DFT results

- Ag2CuMg8 (C2/m, #12): r2SCAN meta-GGA Bader volume averaged over Mg sites 8.5 Å³, Bader volume averaged over Cu sites 48.3 Å³, Bader volume averaged over Ag sites 50.0 Å³
- Fr2Se8Te (P-1, #2): r2SCAN+rVV10 Bader volume averaged over Fr sites 42.0 Å³, Bader volume averaged over Te sites 33.9 Å³, Bader volume averaged over Se sites 33.3 Å³
- ordered V3Sn0.5Ge0.5 (Amm2, #38): r2SCAN meta-GGA Bader volume averaged over V sites 12.4 Å³, Bader volume averaged over Sn sites 21.8 Å³, Bader volume averaged over Ge sites 19.6 Å³
- Y2MgSn9 (P4/mmm): r2SCAN meta-GGA Bader volume averaged over Y sites 17.2 Å³, Bader volume averaged over Mg sites 8.6 Å³, Bader volume averaged over Sn sites 29.6 Å³
- BiNbSn (Fddd, #70): r2SCAN meta-GGA Bader volume averaged over Nb sites 17.1 Å³, Bader volume averaged over Sn sites 25.8 Å³, Bader volume averaged over Bi sites 27.5 Å³
- AlSi3Sr3 (C2/m, #12): r2SCAN meta-GGA Bader volume averaged over Sr sites 21.1 Å³, Bader volume averaged over Al sites 13.2 Å³, Bader volume averaged over Si sites 35.7 Å³
- Ce2Ge5Ir3 (Ibam, #72): r2SCAN meta-GGA Bader volume averaged over Ce sites 19.7 Å³, Bader volume averaged over Ir sites 21.9 Å³, Bader volume averaged over Ge sites 16.0 Å³
- Cs4K3Au3O2 (Immm): r2SCAN meta-GGA Bader volume averaged over Cs sites 39.1 Å³, Bader volume averaged over K sites 23.4 Å³, Bader volume averaged over Au sites 52.8 Å³, Bader volume averaged over O sites 20.4 Å³
- GaIr3La3 (Cmcm, #63): r2SCAN meta-GGA Bader volume averaged over La sites 21.7 Å³, Bader volume averaged over Ir sites 25.9 Å³, Bader volume averaged over Ga sites 16.9 Å³
- CrS14Si2Y6 (P1, #1): r2SCAN meta-GGA Bader volume averaged over Y sites 14.5 Å³, Bader volume averaged over Cr sites 10.9 Å³, Bader volume averaged over Si sites 5.3 Å³, Bader volume averaged over S sites 26.3 Å³
- IrLa2Rh (Amm2, #38): r2SCAN meta-GGA Bader volume averaged over La sites 21.7 Å³, Bader volume averaged over Rh sites 24.5 Å³, Bader volume averaged over Ir sites 27.1 Å³
- La3S6Sn (Cmc21, #36): r2SCAN+rVV10 Bader volume averaged over La sites 21.2 Å³, Bader volume averaged over Sn sites 21.6 Å³, Bader volume averaged over S sites 30.0 Å³
- Co2InY (Pmma, #51): r2SCAN meta-GGA Bader volume averaged over Y sites 16.1 Å³, Bader volume averaged over Co sites 14.7 Å³, Bader volume averaged over In sites 27.2 Å³
- Ca2CuO6Rh (P21/c, #14): r2SCAN meta-GGA Bader volume averaged over Ca sites 11.0 Å³, Bader volume averaged over Cu sites 7.8 Å³, Bader volume averaged over Rh sites 9.9 Å³, Bader volume averaged over O sites 11.9 Å³
- Ba2CuIn3Pt4 (P-4m2, #115): r2SCAN meta-GGA Bader volume averaged over Ba sites 25.6 Å³, Bader volume averaged over Pt sites 27.2 Å³, Bader volume averaged over Cu sites 16.4 Å³, Bader volume averaged over In sites 19.4 Å³
- CoFeSnV (F-43m, #216): r2SCAN meta-GGA Bader volume averaged over V sites 10.6 Å³, Bader volume averaged over Fe sites 13.2 Å³, Bader volume averaged over Co sites 13.2 Å³, Bader volume averaged over Sn sites 17.0 Å³
- As2Pt5 (C2/c, #15): r2SCAN meta-GGA Bader volume averaged over Pt sites 17.6 Å³, Bader volume averaged over As sites 13.8 Å³
- Cu9GaZn2 (P4/mmm, #123): r2SCAN meta-GGA Bader volume averaged over Cu sites 12.0 Å³, Bader volume averaged over Zn sites 11.7 Å³, Bader volume averaged over Ga sites 12.7 Å³
- Ba2HgSb2 (Cmc21, #36): r2SCAN+rVV10 Bader volume averaged over Ba sites 30.5 Å³, Bader volume averaged over Hg sites 30.6 Å³, Bader volume averaged over Sb sites 47.7 Å³
- Y6AsP3Se2 (C2/m): r2SCAN meta-GGA Bader volume averaged over Y sites 15.4 Å³, Bader volume averaged over As sites 33.2 Å³, Bader volume averaged over P sites 30.9 Å³, Bader volume averaged over Se sites 31.9 Å³
- Ba3Au2Al9 (Immm): r2SCAN meta-GGA Bader volume averaged over Ba sites 28.9 Å³, Bader volume averaged over Au sites 37.6 Å³, Bader volume averaged over Al sites 19.9 Å³
- WAlGe (I4mm): r2SCAN meta-GGA Bader volume averaged over W sites 21.4 Å³, Bader volume averaged over Al sites 6.8 Å³, Bader volume averaged over Ge sites 16.8 Å³
- Ta4AlB10 (P6/mmm): r2SCAN meta-GGA Bader volume averaged over Ta sites 11.5 Å³, Bader volume averaged over Al sites 4.3 Å³, Bader volume averaged over B sites 8.5 Å³
- Li8S6Sb (R-3, #148): r2SCAN meta-GGA Bader volume averaged over Li sites 3.6 Å³, Bader volume averaged over Sb sites 17.3 Å³, Bader volume averaged over S sites 34.5 Å³
- Ni14AlGe (P4/mmm): r2SCAN meta-GGA Bader volume averaged over Ni sites 11.1 Å³, Bader volume averaged over Al sites 5.0 Å³, Bader volume averaged over Ge sites 12.3 Å³
- Cl6InNaU (P-31c, #163): r2SCAN+U Bader volume averaged over Na sites 9.3 Å³, Bader volume averaged over In sites 32.8 Å³, Bader volume averaged over U sites 19.1 Å³, Bader volume averaged over Cl sites 36.5 Å³
- Np6O18Tl (P1, #1): r2SCAN+U Bader volume averaged over Tl sites 35.6 Å³, Bader volume averaged over Np sites 14.9 Å³, Bader volume averaged over O sites 16.4 Å³
- OPdSc2Zr (P4/mmm, #123): r2SCAN meta-GGA Bader volume averaged over Sc sites 11.5 Å³, Bader volume averaged over Zr sites 16.3 Å³, Bader volume averaged over Pd sites 32.5 Å³, Bader volume averaged over O sites 10.8 Å³
- Co2Pt (Immm): r2SCAN meta-GGA Bader volume averaged over Co sites 10.3 Å³, Bader volume averaged over Pt sites 16.9 Å³
- Cu2HgSiTe2Se2 (C2): r2SCAN+rVV10 Bader volume averaged over Cu sites 15.9 Å³, Bader volume averaged over Hg sites 27.0 Å³, Bader volume averaged over Si sites 13.3 Å³, Bader volume averaged over Te sites 34.0 Å³, Bader volume averaged over Se sites 29.0 Å³
- Mo2Se2Te4W (P3m1, #156): r2SCAN+rVV10 Bader volume averaged over W sites 16.4 Å³, Bader volume averaged over Mo sites 15.2 Å³, Bader volume averaged over Te sites 30.0 Å³, Bader volume averaged over Se sites 27.4 Å³
- Ra2Fe2OSe2F2 (I4/mmm): r2SCAN meta-GGA Bader volume averaged over Ra sites 27.3 Å³, Bader volume averaged over Fe sites 11.4 Å³, Bader volume averaged over O sites 13.6 Å³, Bader volume averaged over Se sites 30.3 Å³, Bader volume averaged over F sites 15.0 Å³